Computed values

Task: estimate the r2SCAN+rVV10 result for Cs2NdScS4 [P2/c].
Answer: enthalpy of formation -2.1 eV per atom

Q: What does r2SCAN+D4 give for GeSi4As [R-3m]?
A: The enthalpy of formation is 0.0 eV per atom.

Task: estimate the DFT-r2SCAN result for InTa4S8 [R3m].
Answer: enthalpy of formation -1.1 eV per atom

Q: What does r2SCAN+rVV10 give for VAs [P63/mmc]?
A: The enthalpy of formation is -0.7 eV per atom.

Q: What does DFT-r2SCAN give for ordered TaCoGe0.5Si0.5 [P21/m]?
A: The enthalpy of formation is -0.5 eV per atom.

Task: estimate the DFT-r2SCAN result for LiZnAsO4 [R3].
Answer: enthalpy of formation -1.8 eV per atom

Q: What does DFT-r2SCAN give for Sc8C3O [P-3m1] (ISPIN = 1)?
A: The enthalpy of formation is -0.9 eV per atom.

Task: estimate the DFT-r2SCAN result for Fe4GaSb [P-62m].
Answer: enthalpy of formation 0.1 eV per atom